Compound & Space group & Case & Theory & ⁶⁷Zn electric quadrupole coupling e²qQ/h [MHz] & Spin density integrated over the atom's Voronoi cell [electrons] \\
\hline
wurtzite zinc oxide & #186 & Ag_Zn–F_O, charge +1, spin 1/2, about Cs symmetry, nucleus: Zn with 4 O at 1.96 to 1.99 Å, 3.25 Å from the atom with the most spin, mean of 2 alike & PBEsol on HSE06 geometries & 4.43 & 0.005 \\